Simulation summary

1. TiMnRuAl [#216], (110) facet, 8.4 Å film: MS-B86bl (remark: doubtful) net magnetic moment 0.67 μB per atom
2. HfMoO$_{4}$ [#65], (100) facet, 10.0 Å film: r2SCAN+rVV10 net magnetic moment 0.33 μB per atom
3. MnFe$_{3}$Sn$_{2}$F$_{12}$ [#5]: HISS net magnetic moment 0.94 μB per atom
4. Co$_{2}$Ag [#164], (10$\bar{1}$0) facet, 9.1 Å film: PBEsol net magnetic moment 1.12 μB per atom
5. CuAuO$_{2}$ [#194]: r2SCAN+D4 net magnetic moment 0.42 μB per atom
6. IrNi$_{3}$ [#123]: HSE06 (remark: doubtful: the cells may be in different spin or electronic states, so their differences needn't come from the stated change) net magnetic moment 0.83 μB per atom
7. Cu$_{3}$CoSe$_{4}$ [#215]: WC net magnetic moment 0.22 μB per atom
8. VMoCu$_{10}$ [#12]: r²SCAN (remark: doubtful) net magnetic moment 0.08 μB per atom
9. Ta$_{10}$CoIr [#12]: TM net magnetic moment 0.06 μB per atom
10. FeNi5 [P4/mmm]: SOGGA net magnetic moment 0.94 μB per atom
11. Co$_{3}$Si [#63], (110) facet, 14.2 Å film: PBEsol net magnetic moment 0.76 μB per atom
12. Fe$_{5}$Co$_{6}$Al [#71]: PBEsol net magnetic moment 1.91 μB per atom
13. GdZnAsO [#129]: PBEsol+SOC net magnetic moment 1.74 μB per atom
14. Co$_{2}$Pt$_{2}$Cu [#44], (010) facet, 5.4 Å film: HSE06 net magnetic moment 1.00 μB per atom
15. Co2Pd3 [R-3m], (10-11) surface, 9.2 Å film: r²SCAN net magnetic moment 1.00 μB per atom
16. La$_{2}$Mn$_{2}$O$_{3}$Se$_{2}$ [#139], (100) facet, 6.0 Å film: PBEsol (remark: not the ground state) net magnetic moment 0.98 μB per atom
17. LiMnIrO$_{6}$ [#149], (11$\bar{2}$0) facet, 5.0 Å film: r²SCAN net magnetic moment 0.33 μB per atom
18. Pd$_{3}$Ni [#194]: r2SCAN-L net magnetic moment 0.49 μB per atom
19. FeCoPd$_{4}$ [#123], (101) facet, 10.5 Å film: r²SCAN net magnetic moment 1.12 μB per atom
20. Ba$_{2}$Fe$_{3}$CuGa$_{10}$ [#8]: HSE06 net magnetic moment 0.51 μB per atom
21. Sr$_{2}$CuFeO$_{3}$S [#129], (100) facet, 7.7 Å film: PBEsol (remark: doubtful: a reported test of magnetic order or of stability may not show what is said of it) net magnetic moment 0.55 μB per atom
22. LiHoSe$_{2}$ [#166]: optPBE-vdW net magnetic moment 1.00 μB per atom
23. Gd$_{2}$CoAl$_{4}$Ge$_{2}$ [#139], (100) facet, 4.1 Å film: HSE06 net magnetic moment 1.87 μB per atom
24. Sc$_{2}$Co$_{3}$Al, (10$\bar{1}$0)-oriented film, about 9 Å thick (on the ordered crystal's own axes), with Fe for the outermost Co: HSE12s net magnetic moment 0.76 μB per atom